First-principles data

SevenNet-l3i5 (machine-learned potential) gives Mg₂AuCu₃ intermetallic in R3̄m ((0001) biaxial strain, ε = +0.75%) an E(ε) − E(0) of 0.715 meV atom⁻¹ and an average in-plane stress (tensile positive) of 0.967 GPa.
PET-OMAD-S (machine-learned potential) gives CdZn₃O₄ (cadmium zinc oxide) in Amm2 ((001) biaxial strain, ε = +1%) an E(ε) − E(0) of 0.651 meV atom⁻¹ and an average in-plane stress (tensile positive) of 0.806 GPa.
PBE+D3 predicts that ceria (CeO2) in Fm-3m (+1.5% biaxial strain in the (111) plane) has an E(ε) − E(0) of 3.660 meV atom⁻¹ and an average in-plane stress (tensile positive) of 2.751 GPa.
GFN1-xTB (tight binding) predicts that Ge1 Hf1 N8 Si4 in Pm (uniaxial strain ∥ [010]: +1.5%) has an E(ε) − E(0) of 2.248 meV atom⁻¹ and a uniaxial normal stress (compression negative) of 3.913 GPa.
rigid-ion Morse (force field) gives SnSiO4 in Cmmm (+0.75% biaxial strain in the (001) plane) an E(ε) − E(0) of 1.690 meV atom⁻¹ and an average in-plane stress (tensile positive) of 3.552 GPa.
PET-OMat-S (machine-learned potential) predicts that InGaN2 in R3m (+1.5% biaxial strain in the (0001) plane) has an E(ε) − E(0) of 5.466 meV atom⁻¹ and an average in-plane stress (tensile positive) of 4.131 GPa.
PET-OMAD-S (machine-learned potential) gives Ta₂NbW₃ intermetallic in Cmmm (ε_biax = +2% in the (001) plane, all other strains zero) an E(ε) − E(0) of 19.17 meV atom⁻¹ and an average in-plane stress (tensile positive) of 8.932 GPa.
PET-OMAD-S (machine-learned potential) gives SnGe (tin germanide) in I4̄m2 (uniaxial strain ∥ [110]: +2.4%) an E(ε) − E(0) of 2.811 meV atom⁻¹ and a uniaxial normal stress (compression negative) of 1.666 GPa.
PET-OMat-S (machine-learned potential) predicts that C2 N3 Ti5 in I4/mmm (uniaxial strain ∥ [001]: -1.5%) has an E(ε) − E(0) of 3.383 meV atom⁻¹ and a uniaxial normal stress (compression negative) of -7.562 GPa.
PET-OMAD-S (machine-learned potential) gives As1 Ga2 In2 N3 in Pm (uniaxial strain ∥ [100]: -0.75%) an E(ε) − E(0) of 0.478 meV atom⁻¹ and a uniaxial normal stress (compression negative) of -1.318 GPa.
PET-OMat-S (machine-learned potential) gives Ti₃IrSi₄ (titanium iridium silicide) in Pm ((001) biaxial strain, ε = +0.8%) an E(ε) − E(0) of 1.281 meV atom⁻¹ and an average in-plane stress (tensile positive) of 1.768 GPa.
DFT-r2SCAN predicts that CuPt-ordered Ga₂AsSb in R3m (+3% strain along the [0001] axis, no transverse cell relaxation) has an E(ε) − E(0) of 8.588 meV atom⁻¹ and a uniaxial normal stress (compression negative) of 3.600 GPa.
DFT-PBE gives YIn₂GaO₆ (yttrium indium gallium oxide) in R3 (uniaxial strain ∥ [11̄00]: +1%) an E(ε) − E(0) of 0.639 meV atom⁻¹ and a uniaxial normal stress (compression negative) of 1.601 GPa.
DFT-PBE predicts that GeSiO4 in P21 (-3.6% biaxial strain in the (100) plane) has an E(ε) − E(0) of 7.214 meV atom⁻¹ and an average in-plane stress (tensile positive) of -1.975 GPa.
DFT-r2SCAN gives AlN (aluminum nitride) in F4̄3m (uniaxial strain ∥ [001]: +1%) an E(ε) − E(0) of 0.650 meV atom⁻¹ and a uniaxial normal stress (compression negative) of 2.034 GPa.
DFT (LDA) gives C in R3̄m ((0001) biaxial strain, ε = -2%) an E(ε) − E(0) of 29.27 meV atom⁻¹ and an average in-plane stress (tensile positive) of -27.85 GPa.